hybrid DFT (HSE06) gives an oxygen-on-chlorine substitution in rock-salt KCl (25% O-doped) (remark: doubtful: the run may have ended in a false, metastable or unconverged electronic or spin state) a theoretical largest gap near E_F of 2.383 eV and a theoretical highest occupied to lowest unoccupied eigenvalue gap of 2.383 eV. When undoped KCl (Fm-3m) is measured, the band gap is 8.7 eV (single crystal, direct).